DFT results

Task: estimate the DFT-r2SCAN result for Ba6IrAu intermetallic [#5].
Answer: incompressibility 10 GPa

Q: What does r²SCAN+rVV10 give for NH4Na2Tl3Be2InAlF14 [P1]?
A: The heat of formation is -2.52 eV atom⁻¹.